Computed values

CaMgGe in P63/mmc, on the lattice of CaZnGe
functional: DFT-HSE06
remark: doubtful
calculated band gap: 0.34 eV